Simulation summary

formula; space group; case; functional; remark; E_f [eV]
O6Pb2ScTa; Amm2; neutral V_Pb, 30-atom cell, μ_i = μ_i(pure element); DFT-PBEsol; -; 3.94
AlLaRu; Imma; neutral Al_Ru, +2.25% biaxial strain in the (001) plane of the ordered structure, 24-atom supercell, referenced to the pure elements; MS2; doubtful: it includes the strain energy of another functional's geometry; 0.39
CdAs2O6 (cadmium metaarsenate); P-31m; neutral O_i, 27-atom cell, μ_i = μ_i(pure element); MACE-MPA-0 (machine-learned potential); -; 2.33
TiO2 (titanium(IV) oxide); P6222; neutral V_O, in the oxygen-rich limit, using a cell of 27 atoms; MACE-MPA-0 (machine-learned potential); -; 5.58
Ag2GeS3; Cm; neutral V_Ge, 36-atom cell, μ_i = μ_i(pure element); DFT-PBEsol; -; 2.31
Ge7Si; P3m1; neutral V_Ge (site 5 of 7), in the germanium-rich limit, using a cell of 32 atoms; DFT-PBE; doubtful; 2.25
Hf2N5Ti2Zr; C2/m; neutral Hf_Ti, 30-atom cell, μ_i = μ_i(pure element); DFT-PBEsol; -; -0.02
GaIn2P3; P3m1; neutral V_Ga, 24-atom cell, μ_i = μ_i(pure element); r2SCAN+D3(BJ); doubtful: it includes the strain energy of another functional's geometry; 4.62
GaSe; -; neutral Se-on-Ga antisite in a sheet, 36-atom cell, Ga-rich; DFT-PBEsol; -; 4.03
tetragonal silver gallium disulfide; -; neutral V_Ag, 32-atom cell, μ_i = μ_i(pure element); DFT-PBE; doubtful; 1.02
rocksalt magnesium monoxide; -; neutral F_i, in the magnesium-rich limit, using a cell of 54 atoms; DFT-PBEsol; -; 2.42
niobium gallium carbide MAX phase; P63/mmc; neutral V_C, 32-atom cell, μ_i = μ_i(pure element); DFT-PBE; -; 2.59
MoSeTe3W; P3m1; neutral O_i, 24-atom cell, μ_i = μ_i(pure element); rev-vdW-DF2; -; 0.64
AlBN2; Cm; neutral Al vacancy (5-fold site), under -0.5% of biaxial strain in the (001) plane (on the ordered crystal's own axes), 32-atom cell, from the pure elements; DFT-PBE; -; 5.37
Co2Ir; P-3m1; neutral V_Co, in the iridium-rich limit, using a cell of 27 atoms; DFT-PBEsol; not the ground state; 2.21
Li2TiF6 (lithium hexafluorotitanate); P42/mnm; neutral V_F (site 2 of 2), 36-atom cell, μ_i = μ_i(pure element); DFT-PBE; -; 4.87